Simulation summary

At the r²SCAN level, the Rh-Ag-In compound Rh12Ag3In14 (P-3m1, #164) shows a V/N of 17 Å³ per atom.

According to HSE06, Co4Si3O12 (I-42d, #122) has a theoretical smallest direct gap of 3.90 eV.